Computed values

Formula	Symmetry	Case	Theory	Result
NbRuSi	Pnma, No. 62	-	r²SCAN	density 8.333 g/cm³; mean distance to the nearest neighbour 2.499 Å; lattice constant a 6.347 Å; lattice constant b 3.842 Å; lattice constant c 7.259 Å; mean distance from the Nb site to its 16 nearest neighbours 2.993 Å
Fe8RuNi	P3m1, No. 156	-	PET-OMat-S (machine-learned potential)	bulk modulus 146 GPa
Ti3Zn5	Pmmm, No. 47	-	MVS	net moment 0.25 μB per atom
Fe4CuAl5	P4/mmm	-	MACE-MPA-0 (machine-learned potential)	shear modulus (Hill average) 84.07 GPa; Young's modulus (Hill average) 210.4 GPa; elastic constant C11 197.9 GPa; elastic constant C12 113.2 GPa; elastic constant C13 110.6 GPa; elastic constant C33 205.2 GPa
vysotskite (palladium monosulfide)	-	under uniaxial strain of +2.4% in the [100] direction	SevenNet-l3i5 (machine-learned potential)	energy relative to the unstrained cell 1.924 meV/atom; uniaxial stress, positive in tension 1.481 GPa
Cu2HPS4	P1, No. 1	-	r²SCAN	mean electron mass 0.52 electron masses
Ti3Pd3Ge2Si	Imm2, No. 44	-	r²SCAN	hole mass (harmonic mean over directions) 0.796 m_e
MnAl6Sn2	P-62m, No. 189	-	r²SCAN	net moment 0.08 μB per atom
Ru3Ni2Cu	P4mm, No. 99	-	r²SCAN	density of states within about 0.2 eV of the Fermi level 1.150 states/eV per atom
Mn5Ga3	I4/mcm	-	r²SCAN	density 6.748 g/cm³; mean distance to the nearest neighbour 2.534 Å; lattice constant a 6.795 Å; lattice constant c 10.32 Å; mean distance from the Ga site to its first shell of neighbours 2.691 Å
Sr3Sc4O9	R3	-	GGA-PBEsol	volume 13.6 Å³ per atom
TaCo2	Fd-3m	+1.5% biaxial strain in the (001) plane	MS0	density of states within about 0.2 eV of the Fermi level 0.791 states/eV per atom; spin polarisation near the Fermi level 42.39 %; largest spin moment on one atom 1.285 μB